Computed values

outdiffusion of atomic hydrogen at the aluminum/rhodium-terminated RhAl(110) surface, 1.3 H atoms/nm², from its most stable site 2.15 to 4.3 Å deep to that up to 2.15 Å deep, no tunneling by BEEF-vdW + harmonic transition-state theory on rescaled rev-vdW-DF2 geometries and vibrations (remark: not checked against measurements) → log10 of the rate coefficient in 1/s at 200 °C 11.0, log10 of the rate coefficient in 1/s at 300 °C 11.4, log10 of the rate coefficient in 1/s at 400 °C 11.6